r2SCAN run on hexagonal Si3P4 (P63/m) finished: heat of formation = 0.05 eV per atom
HSE06 run on tetragonal NaAg4Cl5 (I4/mmm), uniaxial strain ε = -0.75% along [001] finished: a = 3.980 Å, c-axis length = 27.83 Å, D_calc = 4.759 g/cm^3, average nearest-neighbour interatomic distance = 2.778 Å, smallest first-neighbour distance of sodium = 2.806 Å, distance from Na to its farthest first-shell neighbor = 2.814 Å
HISS run on LiInSSe (I212121), -1.5% uniaxial strain along [100] finished: computed bandgap energy = 3.28 eV
rigid-ion Morse (force field) run on tetragonal ordered Mg0.5Zn0.5O (I41/amd), (001) plane strained biaxially by -0.75% finished: volume per atom = 9.2 A^3/atom